{"compound": "Si substituting for Ni at the coincidence interface of Si-terminated NiSi2(111) with Ta-terminated WC-type TaN(0001)", "system": "one antisite atom per 0.88 nm², 7:12 coincidence of surface cells, 10.9° rotation, TaN strained by -1% and -1%", "method": "r2SCAN", "remark": "not checked against measurements; an idealized interface, with no sites tried inside the TaN; the host has moments that may be an artifact; the conductor would break within itself first", "free-surface segregation energy from a substitutional site in bulk NiSi2 (negative if bound) (antisite atom on the TaN fracture surface) [eV]": -1.45}
{"compound": "Sb_Si at the coincidence-site-lattice interface between Si-terminated NiSi2(111) and N-terminated TiN(111)", "system": "one solute per 0.88 nm² of interface, lattice-matched at 7:12 surface cells with a 10.9° twist, mismatch strain of -2.8% and -2.8% taken up by TiN", "method": "r2SCAN", "remark": "not checked against measurements; an idealized interface, with no sites tried inside the TiN; the fracture surfaces are metastable; the conductor would break within itself first", "E_seg^FS, substitutional solute from bulk NiSi2 to the NiSi2 fracture surface (negative = bound) [eV]": -3.40}